Compound  Space group  Case  Method  Remark  Result
roquesite (CuInS₂)  -  (110)-oriented surface, 3.9 Å thin film  DFT (LDA)  doubtful: it includes the strain energy of another functional's geometry  surface formation energy 0.54 J m-2
AlN(10-10) slab  -  8.1 Å thin film  DFT-PBE  -  surface formation energy 2.09 J m-2
cubic Mn(111) slab  #225  14.0 Å thin film  DFT-PBE  doubtful: it includes the strain energy of another functional's geometry  surface formation energy 2.46 J m-2
trigonal CsKPtC₂  #156  -  PET-MAD-S 1.6 (machine-learned potential)  -  average volume per atom 26.5 A^3/atom